Calculated properties

formula; symmetry; system; theory; remark; result
Cu3Se2; No. 8; Zn replacing Cu (Zn(Cu)) (7-fold site), 1 in 18; PBEsol; -; "length of lattice vector a 8.800 Å; unit-cell edge length b 8.905 Å; length of lattice vector c 4.345 Å; mean dopant-site bond length (CN = 7) 2.552 Å; change in average atomic volume 0.914 %"
ZrSnO4; No. 88; -; PW91; doubtful: it includes the strain energy of another functional's geometry; formation enthalpy -2.54 eV atom⁻¹